DFT results

[r²SCAN] amorphous InGaZnO4 of low density (5.53 g/cm³), O atom (bonded to 1 Ga and 3 Zn; 3.15 Å from the defect) at interstitial H (charge -1; as a hydroxyl; nearest metals Zn at 2.5 Å, Zn at 2.5 Å, Zn at 2.7 Å, Zn at 3.2 Å and Zn at 3.6 Å) (remark: such values missed their lab check; a learned potential made the glass; it may ionize in a larger cell; metals trap two of the electrons, and in HSE06 such forms are almost never as stable as charge +1; includes a lasting rearrangement of the glass): NQCC C_Q for ¹⁷O = -2.45 MHz, asymmetry η_Q of the quadrupole coupling tensor = 0.56